HSE06+D3 predicts that monoclinic NbNO2F6 (C2/m) (at 1 GPa) has a lattice constant b of 6.071 Å, a density ρ of 3.110 g/cc and an average nearest-neighbor distance of 1.661 Å.
WC predicts that rhombohedral Bi (R-3m) (+2.25% shear strain between [1-100] and [11-20]) (remark: doubtful: the k-mesh, or the interpolation on it, may be too coarse) has a density of states N(E) averaged over approximately E_F ± 0.2 eV of 0.119 states/eV per atom.
GGA-PBEsol gives AuSnSb (F-43m) (remark: doubtful) a density of states N(E) averaged over approximately E_F ± 0.4 eV of 0.335 states/eV per atom.
GGA-PBEsol predicts that cubic MnTaMoIr (P-43m) has a density of states N(E) averaged over approximately E_F ± 0.4 eV of 0.782 states/eV per atom, a spin polarization ratio near the Fermi energy of 53.00 %, a maximum local spin moment of 2.867 μ_B, a MAE per atom (> 0 for easy axis) of 0.000 meV atom⁻¹, a magnetocrystalline anisotropy energy density (positive for an easy axis) of 0.000 MJ/m³ and an orbital moment m_orb of the most strongly magnetic element of 0.065 μ_B.
GGA-PBEsol gives tetragonal Ba2V2O5 (P4/mmm) a heat of formation of -2.59 eV atom⁻¹.
WC predicts that tetragonal Sr2CuPd3P4 (P-4m2) has a density of states N(E) averaged over approximately E_F ± 0.2 eV of 0.374 states/eV per atom.
HSE predicts that monoclinic Nb2MnTe4 (C2/m) (spins 120° spiral) has a net magnetization of 0.02 Bohr magnetons per atom.
vdW-DF-cx predicts that tetragonal Hf6Ga2C (P4/mmm) (remark: doubtful: it includes the strain energy of another functional's geometry) has a heat of formation of -0.41 eV atom⁻¹.